{"formula": "GeSeS", "sg": "P21/c", "case": "interstitial Se, in the growth that favours it most", "xc": "r2SCAN+rVV10 with HSE06 band edges", "formation energy with Fermi level at valence band top (charge +3) [eV]": 1.01, "formation energy with Fermi level at valence band top (charge +2) [eV]": 0.39, "formation energy with Fermi level at valence band top (charge +1) [eV]": 0.36, "formation energy with Fermi level at valence band top (charge 0) [eV]": 0.85, "formation energy with Fermi level at valence band top (charge -1) [eV]": 4.05, "formation energy with Fermi level at valence band top (charge -2) [eV]": 6.29}
{"formula": "orthorhombic perovskite yttrium orthoscandate", "case": "O vacancy diffusion, ion charge: -2, path: the easiest that leads in all three directions", "xc": "r2SCAN on a learned potential's paths", "migration barrier in all three directions [eV]": 0.61}